DFT results

Q: What does PBEsol give for a (10-10) film of La3RhNi2Sn3 (about 13 Å thick (on the ordered crystal's own axes), with Pr for the outermost La)?
A: The average nearest-neighbor distance ⟨dNN⟩ is 2.760 Å, the thickness d from the bottommost to the topmost atom is 11.21 Å and the dNN between a substituted site and the rest of the film is 2.837 Å.

Q: What does r²SCAN give for Sn₆S₂SeTe₃ in C2/m?
A: The volume is 28.6 Å^3/atom.

Q: What does HSE06+D3(BJ) give for a substitutional zirconium impurity at the vanadium site in TiVCl₆ in C2/m (sublattice concentration 1/4) (remark: doubtful: it includes the strain energy of another functional's geometry)?
A: The substitution energy E_sub is -2.08 eV.

Task: estimate the HSE06+D3(BJ) result for an ultrathin sheet of BiTe₂ in C2/m (1 layer thick).
Answer: conduction band minimum below the vacuum level 4.06 eV

Task: estimate the HSE06 result for the NiCuIn₄ (101) surface in P4/mmm (film thickness 14.3 Å) (remark: doubtful).
Answer: density of electronic states g(E) within roughly 0.2 eV on either side of the Fermi level 0.402 states/eV per atom

Task: estimate the r²SCAN result for Cd₄Zn₂Se₃STe₂ in Cm (remark: doubtful: it includes the strain energy of another functional's geometry).
Answer: excess enthalpy over a mechanical mixture of P3m1 Cd₂ZnS₂Te and P3m1 Cd₂ZnSe₂Te 8.537 meV atom⁻¹

Q: What does HSE06 give for NaMg₂InSe₄ in Ama2?
A: The calculated bandgap is 2.03 eV.

Q: What does rVV10 give for a neutral vacancy on the sulfur sublattice (site 1 of 8) in Ta₂WVS₈ in P3m1 (supercell size: 36 atoms)?
A: The mean outward NN displacement Δr around the defect is 0.194 Å and the displacement d_max of the most displaced host atom is 0.527 Å.

Q: What does PBEsol give for a neutral iron-on-nickel antisite defect (site 3 of 3) in Fe₃CoPtNi₃ in Fmmm (supercell size: 32 atoms)?
A: The density of electronic states g(E) within roughly 0.4 eV on either side of the Fermi level is 0.958 states/eV per atom, the spin polarisation of the electronic states near the Fermi level is -35.93 %, the total spin moment per cell is 49.07 Bohr magnetons and the maximum site-projected spin moment is 2.744 Bohr magnetons.

Task: estimate the LDA result for a neutral vacancy on the scandium sublattice (14-fold site) in Sc₅Ge₂Te₂ in Cmce (supercell size: 36 atoms).
Answer: density of electronic states g(E) within roughly 0.4 eV on either side of the Fermi level 0.784 states/eV per atom

Task: estimate the r²SCAN result for L12 CrCo₃.
Answer: density of electronic states g(E) within roughly 0.4 eV on either side of the Fermi level 1.276 states/eV per atom

Task: estimate the PBEsol result for the (11-20) surface of Nb4AlSiC2 in P-6m2 (4.7 Å film).
Answer: density of electronic states g(E) within roughly 0.2 eV on either side of the Fermi level 0.501 states/eV per atom

Q: What does PBEsol give for the Ru₂Ni (001) surface in Cmcm (film thickness 4.2 Å)?
A: The calculated bandgap is 0.00 eV.

Task: estimate the PBEsol result for Mg₄La₂NiAu in Amm2.
Answer: density of electronic states g(E) within roughly 0.2 eV on either side of the Fermi level 0.572 states/eV per atom, Voigt–Reuss–Hill shear modulus 26.08 GPa, E_VRH 67.84 GPa, Poisson's ratio (Voigt–Reuss–Hill average) 0.300, aggregate compressional wave velocity VP 3.998 km/s and aggregate shear-wave velocity VS 2.135 km/s

Q: What does PBEsol give for CsVCl₆ in F-43m?
A: The volume is 31.7 Å^3/atom.

Task: estimate the HSE06+D3(BJ) result for a neutral vacancy on the selenium sublattice (site 3 of 5) in Ga₈Te₃Se₅ in Cm (supercell size: 32 atoms).
Answer: calculated max. energy gap near EF 0.990 eV and calculated E_LUMO − E_HOMO 0.990 eV